a shorted capacitor of tetragonal (P4mm) PbTiO3 (001) between SrO-ended SrRuO3(001) electrodes, 17 cation planes thick, ending in TiO2, cubic perovskite SrRuO3 strained to fit the film, abrupt single-domain model, planes counted from the interface that the polarization points away from by r2SCAN+rVV10 (remark: not checked against measurements) → average atoms-in-molecules (AIM) charge per cation in cation layer 13 2.32 e, average atoms-in-molecules (AIM) charge per cation in cation layer 14 1.44 e, average atoms-in-molecules (AIM) charge per cation in cation layer 15 2.32 e, average atoms-in-molecules (AIM) charge per cation in cation layer 16 1.43 e, average atoms-in-molecules (AIM) charge per cation in cation layer 17 2.29 e